{"compound": "Mo₂TiHfN₄", "space_group": "C2/m", "system": "neutral Hf on the Ti site, 32-atom cell", "method": "DFT (r2SCAN)", "average displacement of first-nearest-neighbor atoms away from the defect site [Å]": 0.044, "largest atomic shift in the host crystal [Å]": 0.053}
{"compound": "Ga₈P₃As₃Sb₂", "space_group": "Amm2", "system": "neutral Ga vacancy (next to 4 As), 32-atom cell", "method": "DFT (r2SCAN)", "average displacement of first-nearest-neighbor atoms away from the defect site [Å]": -0.173, "largest atomic shift in the host crystal [Å]": 0.185}
{"compound": "Al₃GaInN₅", "space_group": "Cm", "system": "neutral Al vacancy (site 3 of 3), 30-atom cell", "method": "DFT (r2SCAN)", "average displacement of first-nearest-neighbor atoms away from the defect site [Å]": 0.257, "largest atomic shift in the host crystal [Å]": 0.269}
{"compound": "TaPt12Al3", "space_group": "P4/mmm", "system": "neutral Ta-on-Al antisite (site 1 of 2), 32-atom cell", "method": "DFT (r2SCAN)", "average displacement of first-nearest-neighbor atoms away from the defect site [Å]": 0.003, "largest atomic shift in the host crystal [Å]": 0.110}
{"compound": "In3Al3PAs5", "space_group": "P1", "system": "neutral As-on-In antisite (site 2 of 3), 36-atom cell", "method": "DFT (r2SCAN)", "average displacement of first-nearest-neighbor atoms away from the defect site [Å]": -0.008, "largest atomic shift in the host crystal [Å]": 0.147}
{"compound": "Ge5Si", "space_group": "C2", "system": "neutral Ge vacancy (site 2 of 6), 48-atom cell", "method": "DFT (r2SCAN)", "average displacement of first-nearest-neighbor atoms away from the defect site [Å]": -0.266, "largest atomic shift in the host crystal [Å]": 0.431}
{"compound": "AlGa₃In₄P₈", "space_group": "Pm", "system": "neutral In on the Ga site (site 2 of 3), 32-atom cell", "method": "DFT (r2SCAN)", "average displacement of first-nearest-neighbor atoms away from the defect site [Å]": 0.128, "largest atomic shift in the host crystal [Å]": 0.162}
{"compound": "LaK₂RbBr₆", "space_group": "R3", "system": "neutral La vacancy, 40-atom cell", "method": "DFT (r2SCAN)", "average displacement of first-nearest-neighbor atoms away from the defect site [Å]": -0.301, "largest atomic shift in the host crystal [Å]": 0.805}
{"compound": "Al2AsSb", "space_group": "P3m1", "system": "neutral As vacancy (site 2 of 2), 32-atom cell", "method": "DFT (r2SCAN)", "average displacement of first-nearest-neighbor atoms away from the defect site [Å]": -0.119, "largest atomic shift in the host crystal [Å]": 0.417}
{"compound": "Al₅In₃PAs₇", "space_group": "Cm", "system": "neutral Al on the As site (site 7 of 7), 48-atom cell", "method": "DFT (r2SCAN)", "average displacement of first-nearest-neighbor atoms away from the defect site [Å]": 0.100, "largest atomic shift in the host crystal [Å]": 0.174}
{"compound": "LiK₂BO₃", "space_group": "C2", "system": "neutral K vacancy (14-fold site), 28-atom cell", "method": "DFT (r2SCAN)", "average displacement of first-nearest-neighbor atoms away from the defect site [Å]": 0.018, "largest atomic shift in the host crystal [Å]": 0.164}
{"compound": "AlGa₂In₃Sb₆", "space_group": "P2", "system": "neutral In vacancy (site 1 of 2), 24-atom cell", "method": "DFT (r2SCAN)", "average displacement of first-nearest-neighbor atoms away from the defect site [Å]": -0.262, "largest atomic shift in the host crystal [Å]": 0.376}
{"compound": "NaNiSO4F", "space_group": "C2/c", "system": "neutral F vacancy, 32-atom cell", "method": "DFT (r2SCAN)", "remark": "not the ground state", "average displacement of first-nearest-neighbor atoms away from the defect site [Å]": -0.113, "largest atomic shift in the host crystal [Å]": 0.140}
{"compound": "Bi₂MnMgS₄Cl₂", "space_group": "C2/m", "system": "neutral S vacancy (4-fold site), 30-atom cell", "method": "hybrid DFT (HSE06)", "remark": "not the ground state", "average displacement of first-nearest-neighbor atoms away from the defect site [Å]": -0.043, "largest atomic shift in the host crystal [Å]": 0.289}
{"compound": "Al₂CuMo", "space_group": "Cmmm", "system": "neutral Al vacancy, 32-atom cell", "method": "DFT (r2SCAN)", "average displacement of first-nearest-neighbor atoms away from the defect site [Å]": -0.054, "largest atomic shift in the host crystal [Å]": 0.129}
{"compound": "Pd₄ZrMg₃", "space_group": "P4/mmm", "system": "neutral Mg vacancy (14-fold site), 32-atom cell", "method": "DFT (r2SCAN)", "average displacement of first-nearest-neighbor atoms away from the defect site [Å]": -0.052, "largest atomic shift in the host crystal [Å]": 0.162}